First-principles data

DFT (PBEsol) gives Co2Si (Pnma) an E_f of -0.54 eV per atom. Experiment gives it a formation enthalpy of -0.399 eV/atom (298 K).
DFT (PBEsol) gives Al4GaInN6 (#8) an E_f of -1.08 eV per atom.
DFT (PBEsol) predicts that TiNiGe2 (Pmn21) has an E_f of -0.40 eV per atom.
PBE+D3(BJ) predicts that BaAu2 (P6/mmm) (remark: doubtful: it includes the strain energy of another functional's geometry) has an E_f of -0.66 eV per atom.